compound  space group  system  theory  remark  result
Hf1 S2 Se2 Sn1  #6  sheet, thickness of 2 layers  PBE+D3(BJ)  -  nearest-neighbor distance averaged over all atoms 2.589 angstrom; distance between the outermost atomic planes 9.213 angstrom; mean interlayer spacing ⟨d⟩ 5.993 angstrom
ordered Sn0.0625Ge0.0625Si0.875  #111  Sb on the Si site (site 5 of 5), site fraction 1/28  DFT-PBEsol  -  unit-cell parameter a 5.560 angstrom; length of lattice vector c 11.03 angstrom; average distance from the dopant site to its 4 nearest neighbors 2.588 angstrom; change in cell volume per atom 1.370 %
As1 F1 Mo1  #160  -  PBE+D3(BJ)  -  single-crystal elastic constant C33 50.90 GPa; single-crystal elastic constant C44 10.29 GPa; Poisson's ratio (Voigt–Reuss–Hill average) 0.266
MnPSe3  R-3  -  PET-OMat-S (machine-learned potential)  not the ground state; doubtful: it includes the strain energy of another functional's geometry  enthalpy of formation -0.26 eV per atom